## Zn5S3Te2 (C2), (100) surface, 4.5 Å film
SevenNet-0 (machine-learned potential) results
surface energy σ: 0.37 J/m²